{"compound": "a single Mn adatom on Ir(111) under 1.5% of biaxial compression", "method": "RPBE", "remark": "not checked against measurements", "hopping diffusion barrier in the easiest direction [eV]": 0.160}
{"compound": "diamond cubic Si", "space_group": "Fd-3m", "system": "Bi on Si's site next to interstitial Si, net spin 1 μB at charge +2 and 0 μB at charge +1, in a metastable form at charge +1", "method": "HISS", "remark": "one charge is never the lowest (negative U); it has rearranged away from the named sites; the pair isn't bound at some charges; such values missed their lab check", "vertical emission energy if radiative (electron capture at charge +2) [eV]": 0.57, "vertical photoionization energy (electron release from charge +1) [eV]": 1.10, "vertical emission energy if radiative (hole capture at charge +1) [eV]": 0.31, "vertical photoionization energy (hole release from charge +2) [eV]": 0.85}
{"compound": "rock-salt BaO with 2 Mg for Ba in 16 formula units", "system": "one quasi-random cell, stress-free, space group Cm, pseudocubic axes a ≤ b ≤ c, single domain at 0 K and fixed strain", "method": "LDA", "remark": "not checked against measurements; the cell is polar, so this may be a frozen ferroelectric's response", "permittivity between fields of ±1 MV/cm (along b)": 31.0, "polarization induced by 1 MV/cm (along b, in the stiffer sense) [μC/cm²]": 2.61, "energy density stored at 1 MV/cm (along b, in the stiffer sense) [J/cm³]": 1.29, "polarization induced by 1 MV/cm (along b, in the softer sense) [μC/cm²]": 2.70, "energy density stored at 1 MV/cm (along b, in the softer sense) [J/cm³]": 1.35}
{"compound": "(0001) surface of β-Si3N4 covered with NH2 (6.0 nm⁻²) and NH (6.0 nm⁻²)", "system": "reaction N-H* + N-B(NH2)2* → (N)2B(NH2)* + NH3 (condensation; following N-H* + BCl3 → N-BCl2* + HCl and then N-BCl2* + NH3 → N-BCl(NH2)* + HCl and then N-BCl(NH2)* + NH3 → N-B(NH2)2* + HCl; the grafted B is bonded to one NH of the surface), simulation box cross-sectional area: 1.50 nm2", "method": "RPBE//r2SCAN+rVV10", "remark": "not checked against measurements", "reaction energy (to the separated products) [eV]": 0.90, "reaction energy (to the adsorbed products, before desorption) [eV]": 1.68}
{"compound": "amorphous In-Ga-Zn oxide (In:Ga:Zn = 1:4:1)", "system": "O atom (neighbours Zn at 1.93 Å (which has 5 O), Zn at 1.95 Å (4 O), Ga at 2.05 Å (5 O), In at 2.47 Å (4 O); 3.47 Å from the defect) at an O vacancy (charge 0; the missing O was bonded to 1 In, 1 Ga and 1 Zn; nearest metals Ga at 1.5 Å, In at 1.8 Å, Zn at 2.5 Å, Ga at 3.3 Å and Ga at 3.5 Å)", "method": "r2SCAN with half a core hole", "remark": "such values missed their lab check; a learned potential made the glass", "shift of the onset of the O K-edge absorption (relative to the same atom without the defect) [eV]": -0.43, "shift of the centroid of the O K-edge absorption (relative to the same atom without the defect) [eV]": 0.01}
{"compound": "gas-phase dissociative ionization e⁻ + MoCl4(thf)2 → MoCl4(thf)⁺ + THF + 2 e⁻", "system": "thf: tetrahydrofuran", "method": "B2GP-PLYP-D3(BJ)//ωB97X-D3(BJ)", "remark": "not checked against measurements", "thermochemical threshold energy at 0 K [eV]": 8.62}
{"compound": "hydrolytic cleavage of the silicon–germanium bond of the SiGe model compound Si(GeH3)(OH)2-GeH3 by H2O in an aqueous medium", "system": "1 further explicit water, in pure water, direct path with no adduct", "method": "r2SCAN-D4/SMD//B3LYP-D4", "remark": "this method missed its lab check; the change with temperature is unreliable; ωB97M-V's barriers for Ge and SiGe are far above those from measured etch rates", "log10 of the Eyring rate per bond in s⁻¹ (80 °C, in pure water)": 0.0, "log10 of the Eyring rate per bond in s⁻¹ (160 °C, in pure water)": 1.1}
{"compound": "a free-standing (001) film of 2 cation layers cut from monoclinic (P21/c) HfO2", "system": "with 2 × (O replaced by 2 F) on each face per 26 Å² cell", "method": "one-shot HSE06 on r2SCAN+rVV10 orbitals and geometries", "remark": "not checked against measurements; the bare film is only metastable", "energy change from the bare film (per O replaced by 2 F, taking up HF and giving off H2O, negative if favorable) [eV]": -2.335, "change in ionisation energy from the bare film (from the bulk band edge, mean of both faces) [eV]": 2.23}
{"compound": "reaction Al(hfac)I2* → AlI2* + hfac* on Al/Cu-terminated η2-CuAl(001) (axes b < c < a)", "system": "hfac: hexafluoroacetylacetonate", "method": "RPBE//rev-vdW-DF2", "remark": "DFT didn't follow the whole path", "activation barrier from the adsorbed reactant [eV]": 0.37, "energy of the transition state relative to the gas-phase reactant [eV]": -0.42}
{"compound": "AlH3(N(CH3)3) adsorbed on Al-terminated θ-CuAl2(001) precovered with 2.2 Me-amd per nm²", "system": "1.83 nm² cell, Me-amd: N,N'-dimethylacetamidinate", "method": "rev-vdW-DF2", "remark": "this method missed its lab check on clean surfaces; the layer has a lower arrangement that the search missed", "adsorption energy (negative if bound) [eV]": -1.15}
{"compound": "zincblende CSi", "system": "substitutional Rh on the Si site, 3C polytype, charge -1, spin 1, about Cs symmetry, nucleus: C with 4 Si at 1.88 to 1.90 Å, 4.76 Å from the atom with the most spin, mean of 4 alike, the lower in isotropic coupling's size of 2 such", "method": "PBEsol on HSE06 geometries", "remark": "the ground state is unsure", "isotropic ¹³C hyperfine coupling a [MHz]": 6.93, "axial ¹³C hyperfine coupling b (A∥ = a + 2b) [MHz]": 0.31, "net spin on the atom (in its Voronoi cell) [electrons]": 0.008}
{"compound": "h-BN", "space_group": "P63/mmc", "system": "Si on B's site next to a vacancy of N, at the measured lattice, charge -1, spin 1/2, about C2 symmetry, nucleus: N with 3 B at 1.40 to 1.44 Å, 2.76 Å from the atom with the most spin, mean of 2 alike", "method": "HSE06", "principal ¹⁴N hyperfine value (smallest in size) [MHz]": 1.37, "principal ¹⁴N hyperfine value (middle in size) [MHz]": 1.71, "principal ¹⁴N hyperfine value (largest in size) [MHz]": 5.40, "core-polarization part of the isotropic ¹⁴N hyperfine coupling [MHz]": -0.76}
{"compound": "surface reaction SiH2Br2(ads) → SiH2Br(ads) + Br(ads) on ScSi(010) with mixed Sc/Si termination (c < a < b)", "method": "harmonic transition-state theory on r2SCAN+rVV10//rev-vdW-DF2", "remark": "the same calculation in rev-vdW-DF2 missed its lab check on barriers; it probably has a faster way to split; no saddle was found on the path", "log10 of the reaction probability per collision from the gas (300 °C)": 0.0}
{"compound": "surface obtained from bare rutile SnO2(110) by removing 7.0 O per nm² and incorporating 2 Br for every O lost", "system": "periodic surface cell, 1.29 nm² in area", "method": "r2SCAN+rVV10", "remark": "a rebuilt layer, which a real surface needn't reach; sensitive to the slab's thickness", "shift of the vacuum level from the unmodified surface (against the potential deep in the slab) [eV]": -0.06}
{"compound": "amorphous Ga-Zn oxide (Ga:Zn = 1:2)", "system": "O atom (neighbours Zn at 1.97 Å (which has 4 O), Zn at 1.97 Å (4 O), Zn at 1.98 Å (4 O), Zn at 2.25 Å (4 O); 2.31 Å from the defect) at an O vacancy (charge 0; the missing O was bonded to 4 Zn; nearest metals Zn at 1.7 Å, Zn at 1.8 Å, Zn at 2.0 Å, Zn at 3.1 Å and Zn at 3.3 Å)", "method": "LAK ΔSCF on r2SCAN geometries", "remark": "not checked against measurements; a learned potential made the glass", "core-level O 1s binding-energy shift (relative to its element's mean in the defect-free film) [eV]": -0.76}
{"compound": "dissociation of adsorbed N2H4 to adsorbed NH2NH and H on Mo(110) with 2.3 preadsorbed acetylacetonate ligands per nm²", "system": "1.75 nm² cell, acac: acetylacetonate", "method": "rev-vdW-DF2", "remark": "the layer has a lower arrangement that the search missed", "N-H distance in the transition state (breaking bond) [Å]": 1.30, "magnitude of the transition state's imaginary frequency (rigid slab) [cm-1]": 1258, "net Bader charge on the adsorbate in the transition state [e]": -0.25, "zero-point correction to the forward barrier [eV]": -0.19}
{"compound": "the aqueous oxidation of the Ge-Si bond of Ge(SiH3)2(OH)-SiH3 (a cluster model of SiGe) by H2O2", "system": "3 further explicit waters, etchant at 1 mol/L, multistep oxidation", "method": "r2SCAN-D4/SMD//B3LYP-D4", "remark": "this method missed its lab check; no saddle was found, so a constrained structure stands in for it", "Gibbs energy of the third transition state relative to the separated reactants (Ge-Si breaks, 25 °C) [kJ/mol]": 60.8}
{"compound": "an O vacancy near the interface of amorphous ZrO2 on amorphous Al2O3", "system": "5.2 Å into the amorphous Al2O3 from interface 1, at a site bonded to 3 Al", "method": "HISS", "remark": "one site in one model; a metastable level in HSE06; the same calculation in HSE06 missed its lab check", "transition level above valence band of amorphous ZrO2 (+1/0) [eV]": 2.97}
{"compound": "porous OSG (SiCOH) with CH3/Si = 2/3 (Si27C18O45H54 cell)", "system": "reaction Si-O + H2S → Si-SH + H-O of one molecule with one Si-O bond, scissile bond of 1.63 Å chosen to give a low-energy transition structure, attacked Si center bearing 3 O and 1 C, departing O 2-fold coordinated by Si with a bond angle of 144°", "method": "r2SCAN+rVV10", "remark": "this method missed its lab check on reaction energies; the glass is a bond-switching model", "reaction energy (from the free gas and the empty glass, negative if favourable) [eV]": 0.33}
{"compound": "(Lu, Ta) co-doped anatase TiO2 (1 Lu_Ti + 1 Ta_Ti in 16 f.u.)", "system": "minimum-energy configuration among those sampled, fully optimized, Pm symmetry, axes as in undistorted anatase, ordered a ≤ b", "method": "PBEsol", "remark": "the same calculation in r2SCAN+rVV10 missed its lab check; the cell is polar, so this may be a frozen ferroelectric's response", "soft-mode frequency along a [cm-1]": 109, "soft-mode frequency along b [cm-1]": 39, "soft-mode frequency along c [cm-1]": 298, "soft-mode share of the ionic permittivity along a": 0.12, "soft-mode share of the ionic permittivity along b": 0.24, "soft-mode share of the ionic permittivity along c": 0.20}
{"compound": "wurtzite BeO", "space_group": "P6_3mc, #186", "system": "substitutional Li on the Be site paired with a H interstitial defect, charge 0, Cs symmetry, local vibrational mode: the only one, mainly a stretch of O-H", "method": "r2SCAN", "remark": "rough, as the stretch pulls hard on its neighbours", "isotope shift of the harmonic wavenumber (D in place of the defect's H) [cm-1]": -1027.7, "harmonic H/D wavenumber ratio (D in place of the defect's H)": 1.377, "isotope shift of the harmonic wavenumber (¹⁸O in place of ¹⁶O at an O 0.96 Å from the defect's H) [cm-1]": -10.9}
{"compound": "Ge(100)-(2×1), with one H on each dimer atom", "system": "etch step (*Ge)2(*GeH)Ge(OH) + H2O(g) + H2O(g) → (*Ge)(*GeH)Ge(OH)2 + *GeH + H2O(g) (H2O breaking the Ge-Ge back bond, with a second H2O as the proton's relay), 1.28 nm² cell", "method": "transition-state theory on r2SCAN+rVV10", "remark": "this method missed its lab check on barriers", "log10 of the rate constant of crossing the barrier in s⁻¹ (from the adsorbed state, 25 °C)": -17.7, "log10 of the rate constant of crossing the barrier in s⁻¹ (from the adsorbed state, 250 °C)": -5.2, "log10 of the rate constant of crossing the barrier in s⁻¹ (from the adsorbed state, 600 °C)": 1.5}
{"compound": "amorphous In-Ga oxide (In:Ga = 1:5)", "system": "O atom (bonded to 1 In and 2 Ga; 3.72 Å from the defect) at an O vacancy holding two H (charge +2; as one H on metal and a hydroxyl; the missing O was bonded to 1 In and 2 Ga; nearest metals Ga at 1.8 Å, Ga at 1.9 Å, In at 2.5 Å, Ga at 3.2 Å and Ga at 3.6 Å)", "method": "HSE06 on r2SCAN geometries", "remark": "such values missed their lab check; a learned potential made the glass", "quadrupole coupling C_Q of ¹⁷O [MHz]": 5.58}
{"compound": "bixbyite In2O3", "space_group": "Ia-3, #206", "system": "substitutional Mo on the In site paired with a F interstitial defect, charge +1, spin 1/2, on the In site with 6 O at a mean 2.19 Å, about C1 symmetry, nucleus: In with 6 O at 2.16 to 2.25 Å, 3.42 Å from the atom with the most spin", "method": "DD-PBE0 on HSE06 geometries", "remark": "the isotropic part lacks core polarization", "isotropic ¹¹⁵In hyperfine coupling a [MHz]": 146, "axial ¹¹⁵In hyperfine coupling b (A∥ = a + 2b) [MHz]": 2.27}